Compound & Symmetry & Case & expt. & Theory & Result \\
\hline
ordered Sn$_{0.5}$Ge$_{0.5}$Se & Pmc2$_1$ & - & - & rVV10 & cell parameter a 4.081 angstrom; lattice constant b 4.578 angstrom; unit-cell parameter c 11.53 angstrom \\
In$_2$NAs & P3m1 & In-site Cd (4-fold site), 25% Cd & - & PBE & cell parameter a 3.794 angstrom; unit-cell parameter c 6.944 angstrom; mean separation between the doped site and its nearest neighbour (NN) 2.234 angstrom; lattice volume change on a per-atom basis -2.833 % \\
ordered In$_{0.4}$Ga$_{0.6}$As & Cm & - & - & r2SCAN & cell parameter a 7.155 angstrom; lattice constant b 4.133 angstrom; unit-cell parameter c 17.08 angstrom \\
ordered W$_{0.75}$Mo$_{0.25}$Ge$_{0.25}$Si$_{1.75}$ & Pm & - & - & r2SCAN & cell parameter a 4.541 angstrom; lattice constant b 4.563 angstrom; unit-cell parameter c 7.893 angstrom \\
Cs2LiSbCl6 & P4/mmm & - & - & PBEsol & cell parameter a 7.356 angstrom; unit-cell parameter c 5.269 angstrom; calculated density 3.537 g/cm^3; average nearest-neighbor distance 2.821 angstrom; average distance between Li and its 6 nearest neighbours 2.615 angstrom \\
Ga$_5$AlAs$_6$ & P3m1 & Ga-site Si (site 3 of 5), 1 in 15 & - & PBEsol & cell parameter a 4.018 angstrom; unit-cell parameter c 19.77 angstrom; average distance from the impurity site to the 4 nearest atoms 2.398 angstrom; lattice volume change on a per-atom basis 0.146 % \\
W2MoSi6 & Immm & - & - & PBE & cell parameter a 3.224 angstrom; lattice constant b 7.865 angstrom; unit-cell parameter c 9.671 angstrom \\
Ba$_2$ZnSb$_2$ & C2/c & Zn-site Cd, 1 in 6 & - & PBEsol & cell parameter a 9.972 angstrom; lattice constant b 14.08 angstrom; unit-cell parameter c 6.947 angstrom; average distance from the impurity site to the 4 nearest atoms 2.864 angstrom; lattice volume change on a per-atom basis 1.064 % \\
Ga$_2$AlP$_3$ & P3m1 & Ga-site Pb (site 3 of 4), 1 in 12 & - & PBEsol & cell parameter a 3.884 angstrom; unit-cell parameter c 19.04 angstrom; average distance from the impurity site to the 4 nearest atoms 2.651 angstrom; lattice volume change on a per-atom basis 2.411 % \\
low cristobalite (SiO$_2$) & - & - & a = 4.969, c = 6.925 Å (α-cristobalite) & PBE & cell parameter a 5.074 angstrom; unit-cell parameter c 7.074 angstrom \\
VAu$_4$ & I4/m & - & a = 6.4, c = 3.98 Å (Ni4Mo type) & PBEsol & cell parameter a 6.399 angstrom; unit-cell parameter c 3.977 angstrom; calculated density 17.11 g/cm^3; average nearest-neighbor distance 2.797 angstrom; min. internuclear distance 2.791 angstrom \\
MgCu$_2$ & R$\bar{3}$m & Mg-site In, under -1.5% of biaxial strain in the (111) plane, 1 in 8 & - & PBEsol & cell parameter a 4.835 angstrom; unit-cell parameter c 12.16 angstrom; average distance from the impurity site to the 16 nearest atoms 2.903 angstrom; lattice volume change on a per-atom basis -0.025 % \\
ordered In$_{0.5}$Al$_{0.5}$Sb & P$\bar{4}$m2 & - & - & PBEsol & cell parameter a 4.480 angstrom; unit-cell parameter c 6.334 angstrom \\
Sc$_2$InN$_3$ & P$\bar{3}$m1 & N-site O (next to 6 Sc), 1 in 12 & - & PBEsol & cell parameter a 3.211 angstrom; unit-cell parameter c 7.787 angstrom; average distance from the impurity site to the 6 nearest atoms 2.286 angstrom; lattice volume change on a per-atom basis -0.203 % \\
BiSb$_3$Te$_6$ & Cm & - & - & r2SCAN+D3(BJ) & cell parameter a 7.462 angstrom; lattice constant b 4.308 angstrom; unit-cell parameter c 20.84 angstrom \\
AgCu8N3 & C2/m & - & - & PBEsol & cell parameter a 10.60 angstrom; lattice constant b 7.986 angstrom; unit-cell parameter c 8.370 angstrom \\